DFT results

At the harmonic transition-state theory on RPBE//rev-vdW-DF2 level, the reaction CF2O* → CF2* + O* on Rh(211) shows a log10 of the forward rate coefficient in s⁻¹ at 200 °C of 4.3, a log10 of the forward rate coefficient in s⁻¹ at 300 °C of 5.8, a log10 of the forward rate coefficient in s⁻¹ at 400 °C of 6.9, a log10 of the reverse rate constant in s⁻¹ at 300 °C, per site at unit coverages of 1.6 and a reactive sticking coefficient at 300 °C (log10) of -11.3.
At the harmonic transition-state theory on rev-vdW-DF2 level, the decomposition of surface-bound CH₃CH₂C(O)CHCCHCHCH to surface-bound CH₃CHC(O)CHCCHCHCH and hydrogen adatom on Ru(0001) (remark: this method missed its lab check on barriers) shows a log10 of the forward rate coefficient in s⁻¹ at 200 °C of 11.8, a log10 of the forward rate coefficient in s⁻¹ at 300 °C of 11.9, a log10 of the forward rate coefficient in s⁻¹ at 400 °C of 12.0 and a log10 of the reverse rate constant in s⁻¹ at 300 °C, per site at unit coverages of 6.5.
According to harmonic transition-state theory on rev-vdW-DF2, BCl(a) + H(a) → HCl(a) + B(a) on Mo(110) (remark: this method missed its lab check on barriers; probably too high; only an estimate, as no saddle converged) has a log10(k_f/s⁻¹) at 200 °C, per site at unit coverages of -7.0, a log10(k_f/s⁻¹) at 300 °C, per site at unit coverages of -3.2, a log10(k_f/s⁻¹) at 400 °C, per site at unit coverages of -0.5 and a log10 of the reverse rate constant in s⁻¹ at 300 °C, per site at unit coverages of 11.7.
At the harmonic transition-state theory on RPBE//rev-vdW-DF2 level, the reaction MoF5* + Si* → MoF4* + SiF* on Si-terminated tetragonal MoSi2(112) (remark: further bonds break past the saddle) shows a log10(k_f/s⁻¹) at 200 °C, per site at unit coverages of 6.4, a log10(k_f/s⁻¹) at 300 °C, per site at unit coverages of 7.6 and a log10(k_f/s⁻¹) at 400 °C, per site at unit coverages of 8.5.
At the harmonic transition-state theory on rev-vdW-DF2 level, the reaction NO* → N* + O* on Si-terminated MnP-type RhSi(011) (axes b < a < c) (remark: this method missed its lab check on barriers) shows a log10 of the forward rate coefficient in s⁻¹ at 200 °C of 9.4, a log10 of the forward rate coefficient in s⁻¹ at 300 °C of 10.1, a log10 of the forward rate coefficient in s⁻¹ at 400 °C of 10.5 and a log10 of the reverse rate constant in s⁻¹ at 300 °C, per site at unit coverages of -0.1.
At the harmonic transition-state theory on RPBE//rev-vdW-DF2 level, the decomposition of surface-bound SiHF₂ to surface-bound SiHF and fluorine adatom on Ir(211) shows a log10 of the forward rate coefficient in s⁻¹ at 200 °C of 2.3, a log10 of the forward rate coefficient in s⁻¹ at 300 °C of 4.1, a log10 of the forward rate coefficient in s⁻¹ at 400 °C of 5.4 and a log10 of the reverse rate constant in s⁻¹ at 300 °C, per site at unit coverages of 7.7.
According to harmonic transition-state theory on r²SCAN+rVV10//rev-vdW-DF2, the dissociation step *CH₃CH → *CH₃ + *CH on the (111) facet of Cu (remark: the same calculation in rev-vdW-DF2 missed its lab check on barriers) has a log10 of the forward rate coefficient in s⁻¹ at 200 °C of -1.1, a log10 of the forward rate coefficient in s⁻¹ at 300 °C of 1.3, a log10 of the forward rate coefficient in s⁻¹ at 400 °C of 3.0 and a log10 of the reverse rate constant in s⁻¹ at 300 °C, per site at unit coverages of 6.2.
According to harmonic transition-state theory on optB88-vdW//rev-vdW-DF2, the dissociation step *Si(CH₃)(OH) → *SiCH₃ + *OH on the (110) facet of W (remark: the same calculation in rev-vdW-DF2 missed its lab check on barriers) has a log10 of the forward rate coefficient in s⁻¹ at 200 °C of 11.1, a log10 of the forward rate coefficient in s⁻¹ at 300 °C of 11.4, a log10 of the forward rate coefficient in s⁻¹ at 400 °C of 11.6 and a log10 of the reverse rate constant in s⁻¹ at 300 °C, per site at unit coverages of 4.8.
At the harmonic transition-state theory on r²SCAN+rVV10//rev-vdW-DF2 level, the reaction HiPr-amd* → iPr-amd* + H* on Co/Si-terminated CoSi(100) (HiPr-amd: N,N'-diisopropylacetamidine, iPr-amd: N,N'-diisopropylacetamidinate) (remark: the same calculation in rev-vdW-DF2 missed its lab check on barriers; the slab's lower magnetic state isn't used) shows a log10 of the forward rate coefficient in s⁻¹ at 200 °C of 6.9, a log10 of the forward rate coefficient in s⁻¹ at 300 °C of 8.1, a log10 of the forward rate coefficient in s⁻¹ at 400 °C of 9.0, a log10 of the reverse rate constant in s⁻¹ at 300 °C, per site at unit coverages of 4.6 and a reactive sticking coefficient at 300 °C (log10) of 0.0.
According to harmonic transition-state theory on rev-vdW-DF2, Al(CH₃)₂BrCl(ads) → Al(CH₃)₂Br(ads) + Cl(ads) on Al-terminated Al₃Ta(110) (remark: this method missed its lab check on barriers; an earlier saddle may be higher) has a log10 of the forward rate coefficient in s⁻¹ at 200 °C of 6.9, a log10 of the forward rate coefficient in s⁻¹ at 300 °C of 7.9, a log10 of the forward rate coefficient in s⁻¹ at 400 °C of 8.6 and a log10 of the reverse rate constant in s⁻¹ at 300 °C, per site at unit coverages of 6.5.
According to harmonic transition-state theory on optB88-vdW//rev-vdW-DF2, SiCl₃OH(a) → SiCl₂OH(a) + Cl(a) on the (110) face of CsCl-prototype RuSi terminated by both Ru and Si (remark: the same calculation in rev-vdW-DF2 missed its lab check on barriers) has a log10 of the forward rate coefficient in s⁻¹ at 200 °C of 3.5, a log10 of the forward rate coefficient in s⁻¹ at 300 °C of 5.0, a log10 of the forward rate coefficient in s⁻¹ at 400 °C of 6.0, a log10 of the reverse rate constant in s⁻¹ at 300 °C, per site at unit coverages of -2.2 and a reactive sticking coefficient at 300 °C (log10) of -7.3.
According to harmonic transition-state theory on optB88-vdW//rev-vdW-DF2, the reaction Zr(N(CH3)2)4* → Zr(CH3NCH2)(N(CH3)2)3* + H* on Si-terminated ZrSi2(021) (axes c < a < b) (remark: the same calculation in rev-vdW-DF2 missed its lab check on barriers) has a log10 of the forward rate coefficient in s⁻¹ at 200 °C of 2.6, a log10 of the forward rate coefficient in s⁻¹ at 300 °C of 4.3, a log10 of the forward rate coefficient in s⁻¹ at 400 °C of 5.5, a log10 of the reverse rate constant in s⁻¹ at 300 °C, per site at unit coverages of -2.8 and a reactive sticking coefficient at 300 °C (log10) of -0.1.
At the harmonic transition-state theory on rev-vdW-DF2 level, Zn(acac)* → Zn* + acac* on the Co(0001) surface (acac: acetylacetonate) (remark: this method missed its lab check on barriers; the saddle is mainly another motion than the bond's breaking) shows a log10 of the forward rate coefficient in s⁻¹ at 200 °C of 8.5, a log10 of the forward rate coefficient in s⁻¹ at 300 °C of 9.0, a log10 of the forward rate coefficient in s⁻¹ at 400 °C of 9.4 and a log10 of the reverse rate constant in s⁻¹ at 300 °C, per site at unit coverages of 8.8.
At the harmonic transition-state theory on r²SCAN+rVV10//rev-vdW-DF2 level, the reaction Cu(dmap)2* → Cu(dmap)* + dmap* on Al-terminated θ-CuAl2(001) precovered with 1.6 dmap per nm² (1.83 nm² cell, dmap: 1-dimethylamino-2-propoxide) (remark: the same calculation in rev-vdW-DF2 missed its lab check on clean surfaces' barriers; the layer rearranges into a higher form than its reference, and a lower one may exist; the surface itself rearranges; the barrier may be far too high, as the top wasn't joined to the reactant; no saddle, as the path falls straight to the products; may be too fast, as any rise to the separated fragments isn't counted) shows a log10 of the forward rate coefficient in s⁻¹ at 200 °C of 3.2, a log10 of the forward rate coefficient in s⁻¹ at 300 °C of 4.7 and a log10 of the forward rate coefficient in s⁻¹ at 400 °C of 5.8.
At the harmonic transition-state theory on RPBE//rev-vdW-DF2 level, AlH₂(N(CH₃)₂)* → AlH₂* + N(CH₃)₂* on Al/Ni-terminated NiAl(110) shows a log10 of the forward rate coefficient in s⁻¹ at 200 °C of 0.9, a log10 of the forward rate coefficient in s⁻¹ at 300 °C of 3.0, a log10 of the forward rate coefficient in s⁻¹ at 400 °C of 4.5, a log10 of the reverse rate constant in s⁻¹ at 300 °C, per site at unit coverages of 9.6 and a reactive sticking coefficient at 300 °C (log10) of -3.5.